Sr2CN2F2 (space group P-3m1), +1% uniaxial strain along [1-100] | WC | volume per atom: 16.6 Å^3/atom
CrFe4Ni (space group F-43m) | PET-OMat-S (machine-learned potential) | lowest zone-center optical phonon frequency (negative if imaginary): 84.15 1/cm